Calculated properties

Calculations on monoclinic Al3InP2Sb2 (space group Cm) with OFR2 yield a V/N of 25.6 A^3/atom.
Calculations on rhombohedral Zr3N2 (zirconium nitride) (space group R-3m) (+1.2% [1-100] uniaxial strain) with rev-vdW-DF2 yield an electronic density of states near the Fermi level (within about 0.2 eV) of 0.517 states/eV per atom.
Calculations on VTl2F4 (space group I4/mmm) with MACE-MPA-0 (machine-learned potential) (remark: doubtful: it relaxed to a cell whose proportions differ from the given one's by over 8%; without LO-TO splitting) yield a highest-frequency Γ mode without LO–TO splitting of 438 cm-1.
Calculations on tetragonal Ca2AgCd intermetallic (space group P4/mmm) with PET-OMat-S (machine-learned potential) yield a minimum optical phonon frequency ω_min at the Γ point (imaginary modes negative) of 37.73 cm-1.
Calculations on VRuCo2 (space group P4/mmm) with PET-OMat-S (machine-learned potential) yield a minimum optical phonon frequency ω_min at the Γ point (imaginary modes negative) of 166.2 cm-1.
Calculations on monoclinic AgBTe2 (space group C2/m) with HSE06 (remark: without LO-TO splitting) yield a highest-frequency Γ mode without LO–TO splitting of 990 cm-1.
With r2SCAN, we obtain for Y2SSeH2 (space group P-3m1) a hole eff. mass (directional harmonic avg.) of 0.261 mₑ.
With GLLB-SC, we obtain for InAlAsSb (space group Pmm2) (-1.2% biaxial strain in the (100) plane) a theoretical E_gap of 0.90 eV.